Computed values

* substitutional Al on an Zn site with added H near the amorphous HfO₂/amorphous InGaZn₄O₇ interface, a-InGaZn₄O₇ side of interface 1, d = 2.3 Å: HSE06 hybrid DFT (remark: one site in one model; not checked against measurements) E_bind (> 0 if bound) relative to interstitial H 5.8 Å into amorphous InGaZn₄O₇, EF at VBM (a-InGaZn₄O₇) 0.17 eV, binding energy versus interstitial H 5.8 Å into amorphous InGaZn₄O₇, positive if bound, EF at the center of the a-InGaZn₄O₇ band gap 0.17 eV, H binding energy relative to interstitial H 5.8 Å into a-InGaZn₄O₇, positive if bound, EF at the CBM of a-InGaZn₄O₇ 0.17 eV